First-principles data

* a bilayer of α-In2Se3 (fourfold side up) on α-In2Se3 (fourfold side down) sliding from AbBcA BaCcB to AbBcA CbAaC stacking, sites lettered from the bottom, anions in capitals: optB86b-vdW (remark: not checked against measurements; a layer's own planes slip at some shifts, so it may keep its form only by symmetry; sensitive to the choice of valence shells) γ$_{DW}$ (shear, Frenkel-Kontorova) 0.685 eV/nm, formation energy of a tensile domain wall within the FK model 1.246 eV/nm, tensile domain-wall width w from the Frenkel-Kontorova (FK) model 5.81 nm